Computed values

LAK on r²SCAN geometries run on amorphous InGaZnO4 of low density (5.53 g/cm³), Ga atom (bonded to 4 O; 3.97 Å from the defect) at an O vacancy (charge 0; the missing O was bonded to 1 In, 1 Ga and 1 Zn; nearest metals Zn at 2.2 Å, In at 2.2 Å, Ga at 2.6 Å, Zn at 3.2 Å and Zn at 3.3 Å) (remark: such values missed their lab check; a learned potential made the glass; it may ionize in a larger cell) finished: C_Q (e²qQ/h) of ⁷¹Ga = 17.8 MHz